DFT results

| compound | case | functional | remark | result |
|---|---|---|---|---|
| non-crystalline Y₂O₃ | reaction Y-O + H2O → Y-OH + H-O of one molecule with one Y-O bond, at one 2.27 Å bond picked for a low product and as typical, with the attacked Y bonded to 7 O, and the leaving O to 4 Y at angles of 93°, 123° and 133° to the bond, in the product | r2SCAN+rVV10 | a learned potential made the glass; other bonds change too; the attacked bond doesn't fully break | Bader charge of the attacked Y 2.23 e; Bader charge of the leaving O -1.44 e; Bader charge of the molecule's O -1.44 e; Bader charge of the transferred H 0.61 e |
| non-crystalline Y₂Si₂O₇ | reaction Y-O + HF → Y-F + H-O of one molecule with one Y-O bond, at one 2.41 Å bond picked for a low transition state, with the attacked Y bonded to 8 O, and the leaving O to 1 Si and 3 Y at angles of 96°, 101° and 151° to the bond, before the molecule comes | r2SCAN+rVV10 | a learned potential made the glass | Bader charge of the attacked Y 2.32 e; Bader charge of the leaving O -1.57 e |